Computed values

Formula, Case, Method, Remark, "Vertical luminescence energy for conduction-band electron capture, initial defect charge 0 [eV]"
monoclinic hafnium oxide, "Ca-on-Hf substitution complexed with the H interstitial, net spin 1 μB at charge 0 and 0 μB at charge -1", r2SCAN meta-GGA, one charge is never the lowest (negative U); such energies were too low in their lab check, 3.48